r2SCAN+rVV10 run on orthorhombic Bi₃Ni₃Zr₂Li (space group Imm2, orthorhombic) finished: calculated band gap = 0.36 eV
r2SCAN meta-GGA run on hexagonal HgNaP (space group P6₃/mmc, hexagonal) finished: volume = 23.0 Å³ per atom